Crystal, Space group, Theory, Remark, Energy of mixing from SrBaRhO4 and SrBaIrO4 in the I4mm structure [meV/atom]
Sr2Ba2IrRhO8, Amm2, SCAN, doubtful: it includes the strain energy of another functional's geometry, -11.96